Computed values

r2SCAN run on orthorhombic Cs2LiNd(BO3)2 (Pbcm) finished: static permittivity = 10
r2SCAN and HSE06 run on tetragonal LiMnAs (P4/nmm) finished: static permittivity = 11
r2SCAN and r2SCAN+rVV10 run on monoclinic BaAgBiS3 (P2_1/m) finished: static permittivity = 38
r2SCAN and r2SCAN+rVV10 run on CaYAuTe3 (P21/m) finished: static permittivity = 19
r2SCAN and r2SCAN+rVV10 run on tetragonal BaS3 (P-42_1m) finished: static permittivity = 11
r2SCAN and r2SCAN+rVV10 run on orthorhombic Sr2ZnSb2 (Cmc2_1) finished: static permittivity = 16
r2SCAN and r2SCAN+rVV10 run on orthorhombic CsSeCN (Pnma) finished: static permittivity = 5
r2SCAN and HSE06 run on monoclinic AgRuF5 (C2/c) finished: static permittivity = 5